Simulation summary

r²SCAN predicts that Ta8CuRuRh2 (I4/mmm) (on the lattice of Zr8CuRuRh2) has a lowest zone-center optical phonon frequency (negative if imaginary) of -143.4 1/cm.
r²SCAN gives Mg₄Bi₆O₁₃ (Amm2, no. 38) a mass density of 7.280 g/cm3, an avg. NN distance r_NN of 2.013 Å, a lattice parameter a of 7.200 Å, a lattice parameter b of 15.95 Å, a cell length c of 6.192 Å and a mean Mg-site bond distance (CN = 7) of 2.525 Å.
HISS gives PdAu3Zn4 (P4/mmm) an average DOS within approximately ±0.2 eV of the Fermi level of 0.216 states/eV per atom.
SevenNet-0 (machine-learned potential) predicts that MnPt₅ (Cmmm, no. 65) has a formation enthalpy of -0.16 eV per atom.